Sr2ZnBiSb in Cmc2_1, orthorhombic by r²SCAN+rVV10 => C44 15.8 GPa, C55 27.7 GPa, C66 33.2 GPa
K4Ge9O20 in I41/a by DFT-r2SCAN => V_zz(K) -2.82 ×10²¹ V/m², η_Q(K) 0.08, K NQCC (absolute value) 4.11 MHz, highest K NQR frequency 2.06 MHz
Pb2PuCl8 in C2/m, monoclinic by r²SCAN+rVV10 => minimum plutonium–chlorine bond distance d_min 2.54 Å, minimum lead–chlorine bond distance d_min 2.76 Å
LiZr2(AsO4)3 in R-3c, rhombohedral by DFT-r2SCAN => ab-plane hole mass 1.9 m_0, hole effective mass along [001] 8.1 m_0
CsRbNaBP2 in C2/m, monoclinic by r²SCAN+rVV10 => energy separation between the two highest valence bands 0.10 eV
RbNaAgP in P2_1/m, monoclinic by r²SCAN+rVV10 shifted to the HSE06 gap => static refractive index n(0) 2.63, high-frequency relative permittivity 6.93, optical constant n at 589 nm 3.41, double refraction at long wavelengths 0.603, birefringence at 589 nm 1.280, direct-transition absorption onset at α = 1 × 10⁴ cm⁻¹ 1.84 eV
TiMo2GaC2 in P6_3/mmc, hexagonal by DFT-r2SCAN => V_zz(C) -0.48 ×10²¹ V/m², η_Q(C) 0.00
Zr2Cu2Ga in Immm by DFT-r2SCAN => average volume per atom 16.8 Å³ per atom